Computed values

[r2SCAN+rVV10] PCl3 adsorbed on bare Ru(0001), coverage 0.99 per nm², intact (remark: at best metastable, as a reacted form is lower in r2SCAN+rVV10): shortest bond from adsorbate Cl to surface Ru = 2.51 Å, shortest bond from adsorbate P to surface Ru = 2.13 Å, largest change in P-Cl bond length on adsorption = 0.154 Å